{"formula": "asymmetric Σ3 (331̄)/(1 1 13) tilt boundary about [11̄0] in face-centred cubic aluminum", "xc": "DFT-r2SCAN", "remark": "a lower structure may exist", "largest cavity radius, center to nearest nucleus [angstrom]": 2.15}